At the ωB97M-V//r2SCAN+rVV10 level, AlMe3 adsorbed on hydroxylated α-Al2O3(0001), with 5.1 terminal OH and 5.1 bridging OH per nm² (adsorbed as the whole molecule, 0.73 per square nanometre) (remark: not checked against measurements; counts from the monomer, though the vapour can be largely dimers) shows an E_slab+ads − E_slab − E_ads,free of -1.41 eV.
According to rev-vdW-DF2, H2 on Ru(0001) precovered with 1.3 ethylbenzene molecules per nm² (1.59 nm² cell, PhEt: ethylbenzene) (remark: this method missed its lab check on clean surfaces) has a chemisorption or physisorption energy (negative if bound) of -0.49 eV.
According to RPBE, H2Se adsorbed on the bare (111) facet of Rh (adsorbed as the whole molecule, 1.01 per square nanometre) (remark: the same calculation in r2SCAN+rVV10 missed its lab check; at best metastable, as a reacted form is lower in r2SCAN+rVV10) has an E_slab+ads − E_slab − E_ads,free of -0.55 eV.
At the vdW-DF2 level, tBuCOOH adsorbed on Co(0001), with a full layer of H in fcc hollows (coverage 1.19 per nm², intact) (remark: not checked against measurements) shows an E_slab+ads − E_slab − E_ads,free of -0.41 eV.
According to ωB97M-V//r2SCAN+rVV10, AlMe2(OiPr) adsorbed on dried amorphous SiO2, with strained, exposed Si and 1.4 free OH per nm² (adsorbed as the whole molecule, 0.69 per square nanometre) (remark: the same calculation in r2SCAN+rVV10 missed its lab check; one small patch, and a learned potential made the glass; counts from the monomer, though the vapour can be largely dimers; the surface is metastable, as it has a lower form; at best metastable, as a reacted form is lower in r2SCAN+rVV10) has an E_slab+ads − E_slab − E_ads,free of -2.39 eV.
According to HSE06-D3//r2SCAN+rVV10, CO2 on the 2×1 reconstructed Si(100) surface terminated by one Cl per dimer atom (adsorbed as the whole molecule, 0.85 per square nanometre) (remark: not checked against measurements) has an E_slab+ads − E_slab − E_ads,free of -0.15 eV.
At the RPA@PBEsol//r2SCAN+rVV10 level, C2H5SH adsorbed on the clean TiN(100) surface (adsorbed as the whole molecule, 0.86 per square nanometre) (remark: not checked against measurements) shows an E_slab+ads − E_slab − E_ads,free of -0.66 eV.
At the rev-vdW-DF2 level, IrH(PF3)4 adsorbed on CO-precovered Ir(111) with 5.6 CO per nm² (supercell area of 1.61 nm²) (remark: this method missed its lab check on clean surfaces; an adsorbed state may be short-lived) shows a chemisorption or physisorption energy (negative if bound) of -0.54 eV and an adsorption energy relative to that on the clean surface (positive = destabilized) of 0.11 eV.
According to ωB97M-V//r2SCAN+rVV10, ZnMe2 adsorbed on hydroxylated monoclinic HfO2(-111), with 2.3 terminal OH and 2.3 bridging OH per nm² (adsorbed as the whole molecule, 0.76 per square nanometre) (remark: not checked against measurements) has an E_slab+ads − E_slab − E_ads,free of -1.15 eV.
At the HSE06-D3//r2SCAN+rVV10 level, TiCl4 adsorbed on bare zinc-blende ZnS(110) (adsorbed as the whole molecule, 0.82 per square nanometre) (remark: the same calculation in r2SCAN+rVV10 missed its lab check) shows an E_slab+ads − E_slab − E_ads,free of -1.07 eV.
At the r2SCAN+rVV10 level, Hf(NMe2)4 adsorbed on hydroxylated β-Ga2O3(010), with 5.8 terminal OH and 5.8 bridging OH per nm² (adsorbed as the whole molecule, 0.73 per square nanometre) (remark: not checked against measurements; at best metastable, as a reacted form is lower in r2SCAN+rVV10) shows an E_slab+ads − E_slab − E_ads,free of -1.81 eV.
According to r2SCAN+rVV10, MoF6 adsorbed on the bare (110) facet of Mo (adsorbed as the whole molecule, 0.89 per square nanometre) (remark: this method missed its lab check; at best metastable, as a reacted form is lower in r2SCAN+rVV10) has an E_slab+ads − E_slab − E_ads,free of -3.43 eV.
According to RPBE//rev-vdW-DF2, Al(CH3CH(CH2)CH3)I2 adsorbed on Al-terminated Al3Ti(110) (remark: the same calculation in rev-vdW-DF2 missed its lab check; an adsorbate has partly split; some starts fell apart, so it may be short-lived) has a chemisorption or physisorption energy (negative if bound) of -0.84 eV and an E_form using solid Al and CH4, HI and H2 gases as references of 0.40 eV.
According to ωB97M-V//r2SCAN+rVV10, CoCp(CO)2 adsorbed on amorphous InGaZnO4 with 6.9 OH per nm² (adsorbed as the whole molecule, 0.86 per square nanometre) (remark: not checked against measurements; one small patch, and a learned potential made the glass; the surface is metastable, as it has a lower form) has an E_slab+ads − E_slab − E_ads,free of -0.86 eV.
According to RPA+rSE@PBEsol//r2SCAN+rVV10, NH3 on hydroxylated anatase TiO2(001) with 4.7 terminal OH per nm² (adsorbed as the whole molecule, 0.78 per square nanometre) (remark: not checked against measurements; the real surface's reconstruction is left out; at best metastable, as a reacted form is lower in r2SCAN+rVV10) has an E_slab+ads − E_slab − E_ads,free of -0.89 eV.
At the ωB97M-V//r2SCAN+rVV10 level, C2H2 adsorbed on single-layer MoS2 without a substrate (adsorbed as the whole molecule, 0.72 per square nanometre) (remark: not checked against measurements) shows an E_slab+ads − E_slab − E_ads,free of -0.18 eV.
At the HSE06-D3//r2SCAN+rVV10 level, (3-dimethylaminopropyl)dimethylindium adsorbed on hydroxylated wurtzite ZnO(10-10), with 3.0 terminal OH, 3.0 bridging OH and 3.0 H2O per nm² (coverage 0.75 per nm², intact) (remark: not checked against measurements) shows an E_slab+ads − E_slab − E_ads,free of -0.85 eV.
According to RPBE-D3//r2SCAN+rVV10, H2S adsorbed on bare Ge(111), with adatoms and rest atoms (2×2) (adsorbed as the whole molecule, 0.60 per square nanometre) (remark: the same calculation in r2SCAN+rVV10 missed its lab check; at best metastable, as a reacted form is lower in r2SCAN+rVV10) has an E_slab+ads − E_slab − E_ads,free of -0.28 eV.
At the RPBE-D3//r2SCAN+rVV10 level, SiH4 adsorbed on fluorinated monoclinic ZrO2(001), with 7.5 bridging F per nm² (coverage 0.93 per nm², intact) (remark: not checked against measurements) shows an E_slab+ads − E_slab − E_ads,free of -0.33 eV.
According to HSE06-D3//r2SCAN+rVV10, H2O adsorbed on the clean β-Si3N4(10-10) surface (adsorbed as the whole molecule, 0.76 per square nanometre) (remark: not checked against measurements) has an E_slab+ads − E_slab − E_ads,free of -1.47 eV.
At the RPA@PBEsol//r2SCAN+rVV10 level, acetylacetone (enol) adsorbed on bare W(110) (adsorbed as the whole molecule, 0.88 per square nanometre) (remark: not checked against measurements; the RPA's k-mesh may be too coarse) shows an E_slab+ads − E_slab − E_ads,free of -2.45 eV.
According to r2SCAN+rVV10//rev-vdW-DF2, CH3NH2 adsorbed on Mo/Si-terminated tetragonal MoSi2(110) (remark: the same calculation in rev-vdW-DF2 missed its lab check) has a chemisorption or physisorption energy (negative if bound) of -1.43 eV and a ΔE_f (vs. CH4(g), NH3(g), H2(g)) of -0.28 eV.
According to vdW-DF2, CHF3 adsorbate on a clean NiAl(110) substrate (adsorbed as the whole molecule, 1.08 per square nanometre) (remark: the same calculation in r2SCAN+rVV10 missed its lab check) has an E_slab+ads − E_slab − E_ads,free of -0.18 eV.
At the optB88-vdW//rev-vdW-DF2 level, RuO2/Al-terminated RuAl(100) with an O precoverage of 20.5 nm⁻² (supercell area of 1.07 nm²) (remark: the same calculation in rev-vdW-DF2 missed its lab check on clean surfaces; the surface itself rearranges; the layer rearranges into a higher form than its reference, and a lower one may exist; an adsorbed state may be short-lived; the layer has a lower arrangement that the search missed; may include a further rebuilding of the surface) shows a chemisorption or physisorption energy (negative if bound) of -1.98 eV and an adsorption energy relative to that on the clean surface (positive = destabilized) of 4.45 eV.